Computed values

* tetragonal Cs2MgI2Cl2 (space group I4/mmm, No. 139): EV93 calculated E_g 3.9 eV
* AgCuIn2Te4 (space group I-42m): PBEsol+D3 calculated E_g 0.0 eV
* tetragonal Ta3W2V (space group P4/mmm, No. 123): PBEsol+DMFT calculated E_g 0.0 eV
* hexagonal NaTaO2 (space group P6_3/mmc, No. 194): HSE06 calculated E_g 2.4 eV
* orthorhombic Pt2Ni2Cu3Ru (space group Fmmm, No. 69): HSE06 calculated E_g 0.0 eV
* AgAu2TlTiS4 (space group P-42m): evGW@r2SCAN calculated E_g 1.9 eV
* Ta4CuNiAl4 (space group Amm2): HSE12 calculated E_g 0.0 eV
* monoclinic In6P3SbAs2 (space group C2/m, No. 12): HSE06 calculated E_g 0.0 eV